Computed values

According to r2SCAN, orthorhombic Au1 Co1 Pd4 [Pmmm, No. 47] has a relative change in magnetic moment per unit volumetric strain, (dM/M)/(dV/V) of -0.16 and an incompressibility K of 171 GPa. According to r2SCAN, tetragonal C1 Co1 Tb1 [P42/mmc, No. 131] (remark: 4f moments left out) has a relative change in magnetic moment per unit volumetric strain, (dM/M)/(dV/V) of 1.27 and an incompressibility K of 135 GPa. According to r2SCAN, KSbO3-type La3Ir3O11 has a relative change in magnetic moment per unit volumetric strain, (dM/M)/(dV/V) of 1.84 and an incompressibility K of 162 GPa. According to r2SCAN, CePt2 [Fd-3m] has a relative change in magnetic moment per unit volumetric strain, (dM/M)/(dV/V) of 0.52 and an incompressibility K of 156 GPa.